First-principles data

At the WC level, half-Heusler NbIrGe in F-43m shows a calculated minimum direct band gap of 1.128 eV. According to DFT-HSE06, Sc3InYN5 in R3m has a calculated minimum direct band gap of 2.406 eV. At the HSE12+SOC level, ordered Cd0.6Zn0.4Se0.4Te0.6 in Imm2 ((010) biaxial strain, ε = +1%) shows a calculated minimum direct band gap of 1.444 eV, a strain energy of 1.522 meV atom⁻¹ and a mean in-plane stress σ∥ (positive = tensile) of 0.813 GPa. According to DFT (LDA), zincblende Si0.5Ge0.5 has a calculated minimum direct band gap of 1.677 eV.